Task: estimate the r²SCAN on HSE06 geometries result for a substitutional C impurity at the O site in hafnium oxide (#29) (charge +3, spin 1/2, on the O site with 4 Hf at a mean 2.18 Å, about C1 symmetry, nucleus: Hf with 7 O at 2.02 to 2.28 Å, 3.21 Å from the atom with the most spin) (remark: the electron may be partly the host's own; the isotropic part lacks core polarization).
Answer: isotropic ¹⁷⁷Hf hyperfine coupling a 30.8 MHz and axial ¹⁷⁷Hf hyperfine coupling b (A∥ = a + 2b) 1.79 MHz